a-InGaZnO (In:Ga:Zn = 2:1:2), O atom (bonded to 3 In and 1 Ga; 2.82 Å from the defect) at interstitial H (charge -1; as a hydroxyl; nearest metals In at 2.6 Å, In at 2.6 Å, Zn at 2.8 Å, In at 2.9 Å and Zn at 3.1 Å); LAK on r2SCAN geometries (remark: such values missed their lab check; a learned potential made the glass; it may ionize in a larger cell; metals trap two of the electrons, and in HSE06 such forms are almost never as stable as charge +1); C_Q(¹⁷O): -2.57 MHz
a-InGaZnO (In:Ga:Zn = 2:3:1), O atom (of a hydroxyl; neighbours Ga at 1.87 Å (which has 4 O), In at 2.19 Å (6 O); H at 0.989 Å; 0.99 Å from the defect) at interstitial H (charge -1; as a hydroxyl; nearest metals Ga at 2.5 Å, In at 2.7 Å, In at 2.8 Å, In at 3.0 Å and Ga at 3.0 Å); r2SCAN (remark: such values missed their lab check; a learned potential made the glass; it may ionize in a larger cell; metals trap two of the electrons, and in HSE06 such forms are almost never as stable as charge +1); C_Q(¹⁷O): -5.31 MHz; asymmetry η$_{Q}$ of the quadrupole coupling tensor: 0.88
amorphous In-Ga mixed oxide with a molar In-to-Ga ratio of 1:5, O atom (bonded to 1 In and 2 Ga; 3.56 Å from the defect) (the higher in coupling of 2 such) at an O vacancy holding one H (charge +1; as H on metal; the missing O was bonded to 3 Ga; nearest metals Ga at 1.8 Å, Ga at 1.9 Å, Ga at 2.2 Å, Ga at 3.6 Å and Ga at 3.8 Å); LAK on r2SCAN geometries (remark: such values missed their lab check; a learned potential made the glass); C_Q(¹⁷O): 5.10 MHz
amorphous In-Ga mixed oxide with a molar In-to-Ga ratio of 3:1, O atom (bonded to 4 In; 2.64 Å from the defect) at interstitial H (charge -1; as H on metal; nearest metals In at 1.8 Å, In at 1.9 Å, In at 3.0 Å, In at 3.1 Å and In at 3.1 Å); HSE06 on r2SCAN geometries (remark: such values missed their lab check; a learned potential made the glass; usually not the lowest form at this charge); C_Q(¹⁷O): -2.59 MHz
a-InGaZnO (In:Ga:Zn = 3:2:1), O atom (bonded to 2 In and 2 Ga at 1.91 to 2.28 Å), defect-free, quenched sample 3; r2SCAN with semicore states (remark: such values missed their lab check; a learned potential made the glass; the sign means little, as η is near 1); C_Q(¹⁷O): 2.50 MHz
amorphous In-Zn mixed oxide with a molar In-to-Zn ratio of 1:3, O atom (bonded to 3 In and 1 Zn; 3.10 Å from the defect) at interstitial H (charge +1; as a hydroxyl; nearest metals Zn at 2.3 Å, Zn at 2.5 Å, In at 2.6 Å, In at 2.9 Å and Zn at 2.9 Å); LAK on r2SCAN geometries (remark: such values missed their lab check; a learned potential made the glass; includes a lasting rearrangement of the glass); C_Q(¹⁷O): 2.24 MHz
amorphous In-Ga oxide (In:Ga = 1:2), O atom (neighbours Ga at 1.85 Å (which has 4 O), In at 2.08 Å (5 O), In at 2.19 Å (6 O); 2.56 Å from the defect) at interstitial H (charge -1; as H on metal; nearest metals Ga at 1.5 Å, Ga at 2.8 Å, Ga at 3.0 Å, Ga at 3.3 Å and In at 3.4 Å); r2SCAN (remark: such values missed their lab check; a learned potential made the glass; usually not the lowest form at this charge); C_Q(¹⁷O): 5.41 MHz; asymmetry η$_{Q}$ of the quadrupole coupling tensor: 0.65
amorphous Ga-Zn mixed oxide with a molar Ga-to-Zn ratio of 5:1, O atom (bonded to 3 Ga; 3.09 Å from the defect) at interstitial H (charge -1; as a hydroxyl; nearest metals Ga at 2.4 Å, Ga at 2.5 Å, Ga at 2.8 Å, Ga at 3.0 Å and Ga at 3.2 Å); LAK on r2SCAN geometries (remark: such values missed their lab check; a learned potential made the glass; metals trap two of the electrons; includes a lasting rearrangement of the glass); C_Q(¹⁷O): 6.15 MHz
amorphous In-Ga mixed oxide with a molar In-to-Ga ratio of 2:1, O atom (bonded to 2 In and 1 Ga at 1.93 to 2.13 Å), defect-free, quenched sample 8; LAK on r2SCAN geometries (remark: such values missed their lab check; a learned potential made the glass); C_Q(¹⁷O): 5.35 MHz
amorphous In-Ga mixed oxide with a molar In-to-Ga ratio of 1:1, O atom (bonded to 2 In and 2 Ga; 3.06 Å from the defect) at an O vacancy with one H 3.3 Å away (charge -1; as H on metal; the missing O was bonded to 1 In and 2 Ga; the metals nearest to the vacant site are In at 1.5 Å, Ga at 1.7 Å, Ga at 2.7 Å, Ga at 3.5 Å and In at 3.7 Å); LAK on r2SCAN geometries (remark: such values missed their lab check; a learned potential made the glass; metals trap two of the electrons, and in HSE06 such forms are almost never as stable as charge +1); C_Q(¹⁷O): -2.54 MHz
amorphous In-Zn mixed oxide with a molar In-to-Zn ratio of 5:1, O atom (bonded to 4 In at 2.08 to 2.58 Å), defect-free, quenched sample 7; LAK on r2SCAN geometries (remark: such values missed their lab check; a learned potential made the glass); C_Q(¹⁷O): 4.23 MHz
a-InGaZnO (In:Ga:Zn = 4:1:1), O atom (bonded to 4 In; 3.81 Å from the defect) (the higher in coupling of 2 such) at an O vacancy holding one H (charge -1; as H on metal; the missing O was bonded to 1 In and 2 Ga; nearest metals Ga at 1.6 Å, In at 1.7 Å, Ga at 2.1 Å, In at 3.5 Å and In at 3.6 Å); LAK on r2SCAN geometries (remark: such values missed their lab check; a learned potential made the glass; it may ionize in a larger cell; metals trap two of the electrons, and in HSE06 such forms are almost never as stable as charge +1); C_Q(¹⁷O): 2.12 MHz
a-InGaZnO (In:Ga:Zn = 1:2:1), O atom (bonded to 1 In, 1 Ga and 1 Zn at 1.90 to 2.10 Å), defect-free, quenched sample 5; r2SCAN with semicore states (remark: such values missed their lab check; a learned potential made the glass); C_Q(¹⁷O): 4.61 MHz
a-InGaZnO (In:Ga:Zn = 1:3:2), O atom (bonded to 1 In, 1 Ga and 2 Zn at 1.83 to 2.16 Å), defect-free, quenched sample 6; LAK on r2SCAN geometries (remark: such values missed their lab check; a learned potential made the glass); C_Q(¹⁷O): -2.15 MHz
amorphous Ga-Zn mixed oxide with a molar Ga-to-Zn ratio of 1:1, O atom (bonded to 2 Ga and 1 Zn; 2.71 Å from the defect) at interstitial H (charge -1; as H on metal; nearest metals Zn at 1.6 Å, Ga at 1.8 Å, Zn at 2.4 Å, Ga at 3.0 Å and Zn at 3.1 Å); r2SCAN (remark: such values missed their lab check; a learned potential made the glass; usually not the lowest form at this charge); C_Q(¹⁷O): 5.25 MHz; asymmetry η$_{Q}$ of the quadrupole coupling tensor: 0.25
amorphous Ga-Zn mixed oxide with a molar Ga-to-Zn ratio of 1:2, O atom (bonded to 4 Zn; 3.35 Å from the defect) at an O vacancy holding one H (charge +1; as H on metal; the missing O was bonded to 3 Ga; nearest metals Ga at 1.8 Å, Ga at 1.9 Å, Ga at 2.5 Å, Zn at 3.4 Å and Zn at 3.6 Å); LAK on r2SCAN geometries (remark: such values missed their lab check; a learned potential made the glass; includes a lasting rearrangement of the glass; the sign means little, as η is near 1); C_Q(¹⁷O): 1.76 MHz
amorphous In-Zn oxide (In:Zn = 2:1), O atom (bonded to 3 In and 1 Zn; 2.81 Å from the defect) at interstitial H (charge -1; as a hydroxyl; nearest metals Zn at 2.4 Å, In at 2.5 Å, Zn at 2.8 Å, Zn at 2.8 Å and Zn at 2.9 Å); HSE06 on r2SCAN geometries (remark: such values missed their lab check; a learned potential made the glass; it may ionize in a larger cell; metals trap two of the electrons, and in HSE06 such forms are almost never as stable as charge +1; includes a lasting rearrangement of the glass; the sign means little, as η is near 1); C_Q(¹⁷O): 1.86 MHz
amorphous In-Ga-Zn oxide (In:Ga:Zn = 5:1:3), O atom (bonded to 2 In and 1 Ga; 3.08 Å from the defect) at an O vacancy holding one H (charge +1; as H on metal; the missing O was bonded to 2 In and 2 Zn; nearest metals Zn at 1.9 Å, Zn at 2.0 Å, In at 2.2 Å, In at 2.4 Å and Ga at 3.3 Å); r2SCAN (remark: such values missed their lab check; a learned potential made the glass); C_Q(¹⁷O): 3.13 MHz; asymmetry η$_{Q}$ of the quadrupole coupling tensor: 0.08
a-InGaZnO (In:Ga:Zn = 1:3:6), O atom (bonded to 1 Ga and 2 Zn; 3.14 Å from the defect) at an O vacancy holding one H (charge +1; as H on metal; the missing O was bonded to 1 Ga and 3 Zn; nearest metals Ga at 1.8 Å, Zn at 2.0 Å, Zn at 2.3 Å, Zn at 2.8 Å and Ga at 3.4 Å); r2SCAN (remark: such values missed their lab check; a learned potential made the glass); C_Q(¹⁷O): 5.32 MHz; asymmetry η$_{Q}$ of the quadrupole coupling tensor: 0.45
amorphous Ga-Zn mixed oxide with a molar Ga-to-Zn ratio of 2:1, O atom (bonded to 1 Ga and 2 Zn; 2.99 Å from the defect) at an O vacancy holding one H (charge -1; as H on metal; the missing O was bonded to 2 Ga and 1 Zn; nearest metals Ga at 1.6 Å, Zn at 1.8 Å, Ga at 3.1 Å, Zn at 3.4 Å and Ga at 3.5 Å); r2SCAN (remark: such values missed their lab check; a learned potential made the glass; metals trap two of the electrons); C_Q(¹⁷O): 5.03 MHz; asymmetry η$_{Q}$ of the quadrupole coupling tensor: 0.42
a-InGaZnO (In:Ga:Zn = 1:1:2), O atom (bonded to 2 In and 2 Zn; 3.33 Å from the defect) at an O vacancy (charge +2; the missing O was bonded to 4 Zn; nearest metals Zn at 2.2 Å, Zn at 2.5 Å, Zn at 2.6 Å, Ga at 3.3 Å and Ga at 3.6 Å); LAK on r2SCAN geometries (remark: such values missed their lab check; a learned potential made the glass); C_Q(¹⁷O): -2.25 MHz
am-Ga$_{2}$O$_{3}$, O atom (bonded to 2 Ga; 3.89 Å from the defect) at an O vacancy (charge +2; the missing O was bonded to 3 Ga; nearest metals Ga at 1.8 Å, Ga at 2.5 Å, Ga at 2.5 Å, Ga at 2.5 Å and Ga at 3.1 Å); r2SCAN (remark: such values missed their lab check; a learned potential made the glass; includes a lasting rearrangement of the glass); C_Q(¹⁷O): 4.86 MHz; asymmetry η$_{Q}$ of the quadrupole coupling tensor: 0.71
low-density non-crystalline InGaZnO$_{4}$ (mass density 4.75 g/cm³), O atom (bonded to 2 In and 2 Zn; 3.08 Å from the defect) at an O vacancy holding one H (charge -1; as H on metal; the missing O was bonded to 2 In, 1 Ga and 1 Zn; nearest metals In at 1.7 Å, Ga at 2.0 Å, In at 2.4 Å, Zn at 2.7 Å and Zn at 3.4 Å); LAK on r2SCAN geometries (remark: such values missed their lab check; a learned potential made the glass; it may ionize in a larger cell; metals trap two of the electrons, and in HSE06 such forms are almost never as stable as charge +1); C_Q(¹⁷O): 1.79 MHz
a-InGaZnO (In:Ga:Zn = 2:1:3), O atom (bonded to 2 In, 1 Ga and 1 Zn; 3.31 Å from the defect) at an O vacancy (charge +2; the missing O was bonded to 1 Ga and 2 Zn; nearest metals Zn at 2.0 Å, Ga at 2.4 Å, Zn at 2.7 Å, Zn at 2.8 Å and Ga at 3.3 Å); r2SCAN (remark: such values missed their lab check; a learned potential made the glass; includes a lasting rearrangement of the glass); C_Q(¹⁷O): 2.91 MHz; asymmetry η$_{Q}$ of the quadrupole coupling tensor: 0.14
amorphous In-Ga-Zn oxide (In:Ga:Zn = 1:4:1), O atom (bonded to 2 In and 1 Ga at 1.86 to 2.23 Å), defect-free, quenched sample 4; LAK on r2SCAN geometries (remark: such values missed their lab check; a learned potential made the glass); C_Q(¹⁷O): 4.43 MHz